Calculated properties

* GaScAl2O6 (R3): PBE computed band gap 4.4 eV
* Zr3O (P6322), +1% biaxial strain in the (10-10) plane: MACE-MPA-0 (machine-learned potential) energy relative to the unstrained cell 2.484 meV/atom, mean in-plane stress, positive in tension 2.156 GPa